{"compound": "TlGaGe2Te2", "space_group": "R3m", "method": "PET-MAD-S 1.6+D3(BJ) (machine-learned potential)", "remark": "without LO-TO splitting", "highest zone-center phonon frequency [cm-1]": 276}
{"compound": "CdInAlO4", "space_group": "R3m", "method": "MACE-MPA-0 (machine-learned potential)", "remark": "without LO-TO splitting", "highest zone-center phonon frequency [cm-1]": 635}
{"compound": "SnSi2Ge3", "space_group": "P3m1", "method": "MACE-MPA-0 (machine-learned potential)", "remark": "without LO-TO splitting", "highest zone-center phonon frequency [cm-1]": 315}
{"compound": "Ti2AgCu", "space_group": "P4mm", "method": "PBEsol", "remark": "without LO-TO splitting", "highest zone-center phonon frequency [cm-1]": 303}
{"compound": "Ti2W3", "space_group": "C2/m", "method": "PET-OMAD-S (machine-learned potential)", "remark": "without LO-TO splitting", "highest zone-center phonon frequency [cm-1]": 263}
{"compound": "BaMg2Tl", "space_group": "Fm-3m", "method": "PET-OMat-S (machine-learned potential)", "remark": "without LO-TO splitting", "highest zone-center phonon frequency [cm-1]": 176}
{"compound": "Sn2GeSeTe2", "space_group": "P2_1/m", "method": "SevenNet-0 (machine-learned potential)", "remark": "without LO-TO splitting", "highest zone-center phonon frequency [cm-1]": 166}
{"compound": "Mg4CdS5", "space_group": "I-4m2", "method": "PBEsol", "remark": "without LO-TO splitting", "highest zone-center phonon frequency [cm-1]": 401}